Calculated properties

Within HSE, BaCrF$_8$Sr$_2$ (110) (P$\bar{1}$) (3.5 Å film) is found to have a calculated electronic band gap of 4.78 eV.